Simulation summary

Calculations on the gas-phase dissociation SOBr → SBr + O with PBE0-D3(BJ)//ωB97X-D3(BJ) (remark: not checked against measurements) yield a bond dissociation energy at 0 K of 4.68 eV.